crystal, symmetry, system, theory, remark, surface energy σ [J m-2], measured
NiAuCu2In2, P3m1, "(11-20) surface, 8.8 Å film", DFT-PBEsol, -, 0.97, -
(010) VTaO₅ surface, "P2₁/m, #11", film thickness 7.4 Å, CHGNet 0.3.0 (machine-learned potential), -, 0.37, -
Si3As3N, P63/m, "(0001) surface, 7.7 Å film", PBEsol+D3(BJ), doubtful: it includes the strain energy of another functional's geometry, 0.65, -
(101̄1) Tl₂Ba surface, "P6₃/mmc, #194", film thickness 8.0 Å, PET-OMat-S (machine-learned potential), -, 0.47, -
AlSb, F-43m, "(110) surface, 8.7 Å film", SevenNet-0 (machine-learned potential), -, 0.45, -
wurtzite HgSe, P63mc, "(11-20) surface, 6.5 Å film", PET-MAD-S 1.6 (machine-learned potential), -, 0.21, -
(010) GaIn₃P₂As₂ surface, "Cm, #8", film thickness 8.3 Å, DFT-PBEsol, -, 0.61, -
low quartz (silicon(IV) oxide), -, "(0001) surface plane, film thickness 9.1 Å", RPBE, doubtful: it includes the strain energy of another functional's geometry, 2.07, "SiO2 (quartz, P3121): mean surface energy = 0.78 J/m² (powder)"